First-principles data

normal spinel MgAl2O4, vanadium dopant on a magnesium site by DD-RSH-CAM → V–O nearest-neighbour bond length for charge +3 1.69 Å, magnitude of the V displacement from its lattice site for defect charge +3 0.01 Å, V–O nearest-neighbour bond length for charge +2 1.78 Å, magnitude of the V displacement from its lattice site for defect charge +2 0.00 Å, V–O nearest-neighbour bond length for charge +1 1.90 Å, magnitude of the V displacement from its lattice site for defect charge +1 0.00 Å